First-principles data

Fe1 Ir4 Ru4 (1 0 1) surface (space group No. 139), 10.2 Å film
functional: DFT-r2SCAN
DOS near E<sub>F</sub> (about ±0.2 eV): 1.117 states/eV per atom
spin polarization near the Fermi level: 0.26 %
highest spin magnetic moment among all atomic sites: 3.198 Bohr magnetons

H1 S1 Sc1 (11-20) surface (space group No. 187), 5.2 Å film
functional: DFT-r2SCAN
CBM depth below vacuum: 3.7 eV

Al1 Rh6 V1 (space group No. 123), neutral Al-on-vanadium antisite defect, 32-atom cell, from the pure elements
functional: rMS-RPBEl
remark: doubtful: it includes the strain energy of another functional's geometry
defect formation enthalpy ΔH<sub>f</sub>: -0.1 eV

S1 Se2 Te1 Zn4 (space group No. 38), neutral vacant Zn site (next to 2 S and 2 Se), 32-atom cell, from the pure elements
functional: DFT-PBEsol
defect formation enthalpy ΔH<sub>f</sub>: 2.6 eV

La3PdCu3 (space group Imm2), neutral Cu-on-La antisite (12-fold site), 35-atom cell
functional: DFT-r2SCAN
average nearest-neighbor outward relaxation at the defect site: -0.040 Å
max. displacement of host atoms: 0.195 Å

Fe3 Ir1 (space group No. 123), Ni-for-Ir substitution, 1 in 8
functional: DFT-r2SCAN
DOS near E<sub>F</sub> (about ±0.4 eV): 0.479 states/eV per atom
spin polarization near the Fermi level: -40.19 %
total spin moment per cell: 76.47 Bohr magnetons
highest spin magnetic moment among all atomic sites: 3.095 Bohr magnetons

CoNi2Sn4 (space group C2/m)
functional: DFT-PBEsol
remark: without LO-TO splitting
highest phonon wavenumber at q = 0 (without LO–TO splitting): 259 1/cm

Cd2 Hg1 Se5 Zn2 (11-20) surface (space group No. 160), 8.3 Å film
functional: r2SCAN+D4
remark: doubtful: it includes the strain energy of another functional's geometry
surface formation energy: 0.4 J/m^2